First-principles data

* FrAgPaSe3 in Cmcm: r²SCAN+rVV10 absolute local spin moment on Pa including SOC 0.91 μB